Simulation summary

At the r2SCAN+rVV10 level, SF6 adsorbed on hydroxylated m-HfO2(-111), 2.3 terminal + 2.3 bridging OH nm⁻² (coverage 0.76 per nm², intact) shows a shortest interfacial F-Hf bond, adsorbate F to substrate Hf of 2.59 Å and a largest change in S-F bond length on adsorption of 0.031 Å.